Computed values

(01$\bar{1}$1)-oriented Nd$_{2}$O$_{2}$Se surface (P$\bar{3}$m1, No. 164) | r²SCAN | γ$_{surf}$: 0.67 J m-2
AgInTe2 (I-42d) | r2SCAN+rVV10 | formation energy per atom: -0.33 eV atom⁻¹; vs experimental value: formation enthalpy -123 kJ/mol
Pt$_{2}$In$_{3}$ (P$\bar{3}$m1, No. 164) | GGA-PBE | formation energy per atom: -0.47 eV atom⁻¹
Sc$_{2}$Rh$_{5}$B$_{2}$Sb (P4/mbm, No. 127) | GGA-PBEsol | formation energy per atom: -0.84 eV atom⁻¹
cubic WC | r2SCAN+rVV10 | formation energy per atom: 0.29 eV atom⁻¹; vs experimental value: WC (hexagonal, P-6m2): formation enthalpy -9.1 kcal/mol, or -0.197 eV/atom
Hg in 1000 nm of Ga17In19N36, doped to 1e18 cm⁻³ | drift-diffusion with HSE06 capture coefficients and PBE+U band edges corrected to HSE06 | open-circuit voltage: 1.18 V
Cu3TaTe4 (P-43m) | r2SCAN+rVV10 | formation energy per atom: -0.29 eV atom⁻¹
(111)-oriented L12 Ni$_{3}$Al surface, spin polarization neglected | GGA-PBE | γ$_{surf}$: 1.88 J m-2